Calculated properties

## CoTa2Se6 (space group C2/m)
r2SCAN+rVV10 results
mean bond length at the Ta site for 7-fold coordination: 2.627 Å